Calculated properties

tetragonal Cu2 Na1 Se4 Ta1 [P-42m, #111] was studied in r2SCAN+rVV10, where its computed least direct gap with spin-orbit coupling equals 2.12 eV.

monoclinic As3 Li1 Si2 [Cc, #9] was studied in hybrid DFT (HSE06), where its computed band gap equals 1.23 eV.

Within r2SCAN+rVV10, trigonal Am1 Bi2 Na3 [P-3m1, #164] is found to have a nearest neighbours (Na–Bi) of 3.08 Å, a nearest neighbours (Na–Na) of 3.25 Å and a nearest neighbours (Am–Bi) of 3.40 Å.

monoclinic La3 O3 P1 [C2/m, #12] was studied in DFT (r2SCAN), where its gap slope with pressure equals -2.2 meV/GPa, its computed gap slope with log volume equals 0.19 eV, its computed least direct gap slope with log volume equals 0.40 eV and its hydrostatic bulk modulus equals 87.3 GPa.

Within DFT (r2SCAN), tetragonal Al2 Fe1 Ni1 [P4/mmm, #123] is found to have an interband ε2 (3 eV) of 10 and an interband ε2 (5 eV) of 7.9.

monoclinic bismuth monosulfide [Cm, #8] was studied in hybrid DFT (HSE06), where its computed band gap equals 0.00 eV.

Within r2SCAN+rVV10 shifted to the HSE06 gap, monoclinic Mo1 O5 Te1 [P21/c, #14] is found to have a refractive index at 589 nm (along b) of 2.20, a refractive index at 589 nm (at 38° from a) of 2.35 and a refractive index at 589 nm (at 36° from c) of 2.53.

Rb2NaMoF6 [Fm-3m] was studied in r2SCAN+U, where its field gradient Vzz (Rb) equals 0.00 ×10²¹ V/m², its field gradient Vzz (Na) equals 0.00 ×10²¹ V/m², its field gradient Vzz (Mo) equals 0.00 ×10²¹ V/m², its field gradient Vzz (F) equals 6.90 ×10²¹ V/m² and its field gradient's asymmetry (F) equals 0.00.

Within hybrid DFT (HSE06), monoclinic Ca2 S6 Tl3 U1 [C2/m, #12] is found to have a computed band gap of 2.24 eV.

Within DFT (r2SCAN), tetragonal Mg1 Mo1 Ru2 [P4/mmm, #123] is found to have a formation energy of -0.07 eV/atom.

Ce2H2BrCl3 [P3m1] was studied in r2SCAN+rVV10, where its mean electron effective mass equals 30.00 m_e.

Within DFT (r2SCAN), orthorhombic Al9 Ir4 Sc11 [Cmmm, #65] is found to have a formation energy of -0.73 eV/atom.

Within DFT (r2SCAN), MnRh3Zn4 [P4/mmm] is found to have a log moment slope with log volume of 0.52 and a hydrostatic bulk modulus of 157 GPa.

cubic Mn3 Ni1 [Fm-3m, #225] was studied in r2SCAN + SOC, where its spin magnetisation equals 1.02 T.

tetragonal Ba5 Ga2 Sn1 [I4/mcm, #140] was studied in DFT (r2SCAN), where its computed band gap equals 0.00 eV.

Within DFT (r2SCAN), trigonal H6 Mg1 Ni1 Rb2 [P-3m1, #164] is found to have a volume of 15.2 Å³/atom.

UNI [P4/nmm] was studied in r2SCAN+rVV10, where its unscreened plasma energy of free electrons equals 0.89 eV, its least unscreened plasma energy over polarisations equals 0.19 eV, its sunlight absorbed by an opaque piece equals 76 %, its daylight through a 10 nm film equals 76 % and its mean interband ε2 from 800 to 2500 nm equals 6.0.

Within r2SCAN+U, trigonal Li1 Mn1 O6 Pu1 [P-31c, #163] is found to have a sizes of spin moments (with spin-orbit coupling, Mn) of 2.55 μB, a sizes of spin moments (with spin-orbit coupling, Pu) of 1.24 μB and a net spin moment (with spin-orbit coupling) of 3.95 μB per formula unit.

Within DFT (r2SCAN), rhombohedral Ni2 Sr1 Zn1 [R-3m, #166] is found to have a bulk modulus of 70 GPa.

triclinic SnH6C2OSF2 [P-1, #2] was studied in r2SCAN+rVV10 shifted to the HSE06 gap, where its refractive index at long wavelengths equals 1.69, its electronic permittivity equals 2.87, its refractive index at 589 nm equals 1.72, its birefringence at long wavelengths equals 0.099, its birefringence at 589 nm equals 0.108 and its Abbe number equals 34.

tetragonal Ag2 Eu3 [P4/mbm, #127] was studied in DFT (r2SCAN), where its mean Bader charge (Eu) equals 0.93 e and its mean Bader charge (Ag) equals -1.39 e.

orthorhombic Co2 O3 Rb2 [Pnma, #62] was studied in r2SCAN+U shifted to the HSE06 gap, where its refractive index at 589 nm (along a) equals 1.81, its refractive index at 589 nm (along b) equals 1.89 and its refractive index at 589 nm (along c) equals 1.86.

Within r2SCAN+U shifted to the HSE06 gap, monoclinic O6 Sc1 V2 [Cm, #8] is found to have a refractive index at 589 nm (along b) of 2.25, a refractive index at 589 nm (at 6° from c) of 2.28 and a refractive index at 589 nm (nearly perpendicular to the bc plane) of 2.37.

Within DFT (r2SCAN), monoclinic Pd8 Sn1 Te2 [Cm, #8] is found to have a volume of 17.3 Å³/atom.

Within DFT (r2SCAN), orthorhombic Mg1 Ni5 P3 [Cmcm, #63] is found to have a resistivity times mean free path along worst axis of 32.6 ×10⁻¹⁶ Ω m².

Within r2SCAN+U, K2NiF4-type SrLaCoO4 [I4mm, #107] is found to have a shear modulus of 92.8 GPa, a Young's modulus of 234 GPa, a Poisson ratio of 0.26, a density of 6.53 g/cm³, a hydrostatic bulk modulus of 162 GPa and a universal anisotropy index of 0.18.

Within DFT (r2SCAN), tetragonal Ca1 La4 N4 [I4/m, #87] is found to have a states at the Fermi level of 0.26 per eV per atom.

Within r2SCAN+U, monoclinic Au2 Mg1 Mn1 O6 [C2/c, #15] is found to have a bulk over shear modulus of 1.69, a longitudinal sound speed of 4.68 km/s, a transverse sound speed of 2.69 km/s, a mean sound speed of 2.99 km/s, a Debye temperature of 391 K and a minimum lattice thermal conductivity of 1.1 W/(m K).

Within hybrid DFT (HSE06), orthorhombic P10 Zn7 [Fdd2, #43] is found to have a computed least direct gap of 2.30 eV and a computed band gap with spin-orbit coupling of 2.11 eV.

Within DFT (r2SCAN), tetragonal Hf2 In1 N1 Zr1 [P4/mmm, #123] is found to have an interband ε2 (0.5 eV) of 56, an interband ε2 (0.75 eV) of 39, an interband ε2 (1 eV) of 32, an interband ε2 (1.25 eV) of 26, an interband ε2 (1.5 eV) of 19 and an interband ε2 (2 eV) of 13.

Within DFT (r2SCAN), tetragonal Cu3 Mn1 Se4 [I-42m, #121] is found to have a site moments (Mn) of 3.73 μB and a site moments (Se) of -0.18 μB.

orthorhombic Ga1 Pd6 Sc5 [Immm, #71] was studied in DFT (r2SCAN), where its volume equals 17.3 Å³/atom.